When fluorite-type SiO2 (space group Fm-3m) (at 8 GPa) is calculated with PBE+D3 (remark: doubtful: it includes the strain energy of another functional's geometry), the enthalpy relative to the Pa-3 structure is 732.5 meV/atom.